First-principles data

Calculations on ordered In₀.₂₅Al₀.₇₅As₀.₂₅Sb₀.₇₅ (No. 8) with PET-OMAD-S (machine-learned potential) yield an elastic-constant Debye temperature T_D of 257.6 K.